Simulation summary

1. cubic AgIn5S8: derived from AMSET without the carriers' screening of phonons (r2SCAN's bands fitted to HSE06's, with spin-orbit coupling), and from the phonons' Boltzmann equation (r2SCAN) peak figure of merit with holes at 900 K for the lattice scaled from 300 K 0.852
2. B4 Hf1 Ho1 [P6/mmm]: DFT-r2SCAN (remark: 4f moments left out) magnetic moment 0.0 μB/atom
3. As2 O1 S2 [P-1], orbitals: As O S: r2SCAN+rVV10 share of S p at the bottom of a free layer's empty states 32 %
4. Ag1 As1 O2 [C2], (100) slab: DFT-r2SCAN surface energy 0.4 J/m2
5. Zr6FeSn2 [P-62m], (11-20) surface: DFT-r2SCAN surface energy 1.6 J/m2
6. Ba1 Bi1 Pr1 [I4/mmm]: DFT-r2SCAN bulk modulus 32 GPa
7. Be1 O1 Zr3 [Cmcm]: DFT-r2SCAN volume 16 Å³/atom
8. Cd1 Mg2 Te5 Zn2 [I-4m2]: MPB, on r2SCAN with the gap of HSE06 shortest wavelength at which a waveguide's dispersion is anomalous 852 nm
9. Ba2 Co1 F14 Mg1 V2 [C2/c]: r2SCAN+U free path beyond which half of the heat is carried at 300 K by the Boltzmann equation in r2SCAN+U 4.5 nm, share of the heat-carrying phonons' scattering that is by four-phonon collisions at 300 K by the Boltzmann equation in r2SCAN+U 15.2 %
10. HfSnS3 [Pnma]: DD-r2SCANH with spin-orbit coupling theoretical band gap 1.6 eV
11. N3 Sc2 Zr2 [C2/m]: anisotropic Eliashberg theory in r2SCAN superconducting temperature by anisotropic Eliashberg theory in r2SCAN, with any correction for spin-orbit coupling 0.1 K
12. O2 Sn1 [P-3m1]: r2SCAN+rVV10 density 6.34 g/cm³, energy above competing phases 240 meV/atom, cohesive energy 4.77 eV/atom [experimental value: O2 Sn1 (P42/mnm): density 7 g/cm³ (288 to 298 K); O2 Sn1 (tetragonal, P42/mnm): cohesive energy 4.77 eV per atom (atomization enthalpy at 298 K, thermochemical cycle)]
13. CuPt-ordered GaAlAs2 [R3m]: DFT-HSE06 theoretical band gap 1.7 eV
14. ordered Mg1.5Hg0.5Au [P4/mmm]: DFT-r2SCAN volume 18 Å³/atom
15. Ba6 O1 Sb3 [Cmc2_1], (110) slab: r2SCAN+rVV10 work function 2.6 eV
16. Ag1 In3 P2 Se2 [P-4m2], (001) slab: DFT-r2SCAN ionization potential 6.0 eV